Simulation summary

Within MACE-MPA-0 (machine-learned potential), Ag2CdO4Si (#82) is found to have a lowest optical phonon at the zone centre (negative if imaginary) of 12.73 cm⁻¹.
Within PBEsol, CuHg2GaS4 (I-42m) is found to have a lowest optical phonon at the zone centre (negative if imaginary) of 42.81 cm⁻¹.
In2Lu (#191) was studied in MACE-MPA-0 (machine-learned potential), where its lowest optical phonon at the zone centre (negative if imaginary) equals 18.52 cm⁻¹.
Within MACE-MPA-0 (machine-learned potential), Hf2NPd (#63) is found to have a lowest optical phonon at the zone centre (negative if imaginary) of 51.96 cm⁻¹.
Within MACE-MPA-0 (machine-learned potential), AlHf2Zn (#38) is found to have a lowest optical phonon at the zone centre (negative if imaginary) of 85.81 cm⁻¹.
A sheet of Cl2Mg (-0.5% equibiaxial in-plane strain) was studied in LDA, where its lowest optical phonon at the zone centre (negative if imaginary) equals 161.2 cm⁻¹.
Within PBEsol, AlNNb (#129) is found to have a lowest optical phonon at the zone centre (negative if imaginary) of 132.1 cm⁻¹.
CCsN (#59) was studied in vdW-DF3-opt1, where its lowest optical phonon at the zone centre (negative if imaginary) equals 20.77 cm⁻¹.
In the lab, MgS (B1, Fm-3m) shows a refractive index of 2.271 (at 589 nm). In the lab, MgS (rock-salt, Fm-3m) shows an electronic permittivity of 5.11. Within PBEsol, wurtzite MgS (P63mc) (started as wurtzite) is found to have a lowest optical phonon at the zone centre (negative if imaginary) of 85.30 cm⁻¹, a mean electronic relative permittivity of 4.113, a long-wavelength refractive index (mean over directions) of 2.028 and a birefringence (extraordinary less ordinary index) of 0.029.
BrLu3O4 (#123) was studied in PBEsol, where its lowest optical phonon at the zone centre (negative if imaginary) equals -47.30 cm⁻¹, its mean electronic relative permittivity equals 4.712 and its long-wavelength refractive index (mean over directions) equals 2.171.
Al4Cu3Pt (#229) was studied in HSE06, where its lowest optical phonon at the zone centre (negative if imaginary) equals 47.45 cm⁻¹.
Cr4Sn (#87) was studied in PBEsol, where its lowest optical phonon at the zone centre (negative if imaginary) equals 191.2 cm⁻¹.